Calculated properties

Q: What does HSE06 on r²SCAN geometries give for an O atom (bonded to 1 In and 2 Ga; 2.62 Å from the defect) at interstitial H (charge +1; as a hydroxyl; nearest metals In at 2.4 Å, In at 2.6 Å, Ga at 2.9 Å, In at 3.0 Å and Ga at 3.1 Å) in InGaZnO4 in the amorphous phase (remark: such values missed their lab check; a learned potential made the glass; the sign means little, as η is near 1)?
A: The ¹⁷O quadrupole coupling constant (C_Q) is -4.49 MHz.